DFT results

1. P1 Pd1 Sr1 (P6<sub>3</sub>/mmc): r2SCAN+rVV10 density ρ 5.72 g/cm3, energy above the convex hull of competing phases -46 meV per atom, atomisation energy per atom 4.43 eV/atom, electronic DOS g(E<sub>F</sub>) 0.47 per eV per atom
2. Ca1 Ge1 N2 (I-42d): r2SCAN+rVV10 V/N 13.0 A^3/atom